Computed values

When a substitutional cobalt impurity at the nickel site in CuNiSr₂Sb₂ in No. 187 (site fraction 1/4) is calculated with AM05 (remark: doubtful), the near-Fermi-level density of states (DOS, window half-width ≈ 0.4 eV) is 0.504 states/eV per atom. When a substitutional selenium impurity at the zinc site in stannite-type copper zinc tin sulfide (site fraction 1/4) is calculated with HSE, the calculated largest spacing between adjacent energy levels near the Fermi level is 1.309 eV and the calculated energy separation between the highest filled and lowest empty states is 1.309 eV. We ran GGA-PBEsol on a substitutional vanadium impurity at the silicon site in reidite (zirconium orthosilicate) (site fraction 1/4) and found that its calculated energy separation between the highest filled and lowest empty states is 0.139 eV. We ran PBEsol+DMFT on a substitutional barium impurity at the potassium site in RhKSe₂ in No. 166 (25% Ba-doped) and found that its largest paramagnetic-state d-shell local moment at long times is 0.239 μ_B and its largest instantaneous d-electron local moment is 1.196 μ_B.